DFT results

At the r²SCAN+rVV10 level, the etch step (*N)3Si(NH2) + H2O(g) → (*N)3Si(OH) + NH3(g) (H2O replacing NH2) on amorphous Si3N4 slab bearing 4.3 NH2 and 4.3 NH per square nanometer of surface (at the Si that starts bonded to N at 1.73, N at 1.73, N at 1.79 and N at 1.79 Å, whose 1.73 Å bond breaks, 1.16 nm² cell) (remark: this method missed its lab check on barriers; its edge-sharing tetrahedra may be unusually reactive; one patch of a glass that a learned potential made; one site of one small amorphous model; the surface is metastable, as it has a lower form) shows an energy barrier from the adsorbed reactants to the transition state of 1.38 eV, a relative TS energy (separated reactants = 0) of 0.61 eV and a reverse activation barrier with respect to the adsorbed final state of 1.51 eV.
At the CCSD(T)//PBE0-D3(BJ) level, the gas-phase reaction Hf(allyl)(NMe2)3 → Hf(NMe2)3 + allyl (remark: not checked against measurements; the program warned about an electronic state) shows a DH_298 (bond dissociation enthalpy) of 287.5 kJ/mol.
At the LAK on r²SCAN geometries level, a Zn atom (bonded to 3 O; to 4 O without the defect; 2.79 Å from the defect) at an O vacancy holding one H (charge -1; as H on metal; the missing O was bonded to 1 In and 2 Zn; nearest metals Zn at 1.9 Å, In at 2.4 Å, Zn at 2.8 Å, Ga at 3.2 Å and Ga at 3.4 Å) in a-InGaZnO4 (low density, 5.24 g/cc) (remark: such values missed their lab check; a learned potential made the glass; metals trap two of the electrons, and in HSE06 such forms are almost never as stable as charge +1) shows a zinc-67 quadrupolar coupling C_Q of 53.0 MHz.
According to transition-state theory on RPBE//r²SCAN+rVV10, the reaction O-H* + ZrCl4 → O-ZrCl3* + HCl (first ligand exchange) on α-phase Al2O3(0001) surface after hydroxylation, with an areal density of bridging OH of 15.3 nm⁻² (1.37 nm² cell) (remark: r2SCAN+rVV10 missed its lab check on barriers) has a log10 of the surface reaction rate constant in s⁻¹, starting from the adsorbed state, at 100 °C of 0.6, a log10 of the surface reaction rate constant in s⁻¹, starting from the adsorbed state, at 200 °C of 3.2, a log10 of the surface reaction rate constant in s⁻¹, starting from the adsorbed state, at 300 °C of 5.0 and a log10 of the surface reaction rate constant in s⁻¹, starting from the adsorbed state, at 400 °C of 6.2.
According to B2GP-PLYP-D3(BJ)//ωB97X-D3(BJ), the gas-phase dissociative electron attachment e⁻ + MoF5(SMe) → MoF4(SMe)⁻ + F (remark: not checked against measurements) has a thermodynamic threshold energy at 0 K of 0.58 eV.
At the a collision-limit estimate on r²SCAN-D4//PBE0-D3(BJ) level, the gas-phase reaction In(CH2SiMe3)Cl2 → InCl2 + CH2SiMe3 (remark: not checked against measurements) shows a common logarithm of an upper bound on the high-pressure-limit rate constant in s⁻¹ at 200 °C of -7.1, a common logarithm of an upper bound on the high-pressure-limit rate constant in s⁻¹ at 300 °C of -2.3 and a common logarithm of an upper bound on the high-pressure-limit rate constant in s⁻¹ at 400 °C of 1.0.
According to PBEsol at r²SCAN's lattice, a pair made of scandium substituting for hafnium and an interstitial hydrogen atom (Sc(Hf)–H(i)) in ordered Hf0.5Zr0.5O2 in Pc (polar orthorhombic phase, Hf and Zr in alternate (001) planes, charge +1, C1 symmetry, local vibrational mode: the 2nd highest of 3, a bend or wag of H across its bond to O) has an ω_harm of 949 cm^-1.
According to RPBE//rev-vdW-DF2, iPr-amd adsorbed on Si-terminated NiSi2(111) (iPr-amd: N,N'-diisopropylacetamidinate) (remark: the same calculation in rev-vdW-DF2 missed its lab check) has a formation energy relative to CH4(g), NH3(g) and H2(g) of 8.53 eV.